Cd₃ZnSe₄ (space group P2₁) by r2SCAN -> volume 27.2 Å³ per atom
CuP₂ (space group P2₁/c), +1% biaxial strain in the (010) plane by SevenNet-l3i5+D3(BJ) (machine-learned potential) -> E_strained − E_unstrained 1.151 meV per atom, average in-plane normal stress (+ tensile, − compressive) 1.182 GPa
Pt₂GeSi (space group P2₁/m) by MACE-MPA-0 (machine-learned potential) -> Hill-averaged shear modulus G_H 56.28 GPa, VRH Young's modulus 152.2 GPa
In₂PSb (space group R3m), -0.75% uniaxial strain along [0001] by PBEsol -> volume 29.5 Å³ per atom